{"formula": "Al7BN8", "sg": "Cm, monoclinic", "case": "Re dopant on an Al site, alloy with ordered site occupancy, 4b crystallographic site with 4 adjacent nitrogen atoms, 1.90 Å away on average", "xc": "r²SCAN", "Bader charge of the Re atom (defect charge +4) [e]": 2.40, "Bader charge of the Re atom (defect charge +3) [e]": 2.18, "Bader charge of the Re atom (defect charge +2) [e]": 1.93, "Bader charge of the Re atom (defect charge +1) [e]": 1.59, "Bader charge of the Re atom (defect charge -1) [e]": 0.77}